rev-vdW-DF2 run on reaction Ni(Me-amd)* → Ni* + Me-amd* on Ni/Si-terminated NiSi(111), Me-amd: N,N'-dimethylacetamidinate finished: transition-state Ni–N bond length for the bond being broken = 2.04 Å, abs(ν_imag) at the TS, rigid slab = 18 cm^-1, Bader charge on the adsorbate in the transition state (net) = -0.73 e, ZPE correction to the forward barrier = -0.02 eV
rev-vdW-DF2 run on reaction Ni(CH3CH(CH2)NC(CH3)NCH(CH3)CH3)(iPr-amd)* → Ni(iPr-amd)* + CH3CH(CH2)NC(CH3)NCH(CH3)CH3* on Al/Ni-terminated NiAl(110), iPr-amd: N,N'-diisopropylacetamidinate finished: transition-state Ni–N bond length for the bond being broken = 2.30 Å, abs(ν_imag) at the TS, rigid slab = 81 cm^-1, Bader charge on the adsorbate in the transition state (net) = -2.37 e, ZPE correction to the forward barrier = 0.01 eV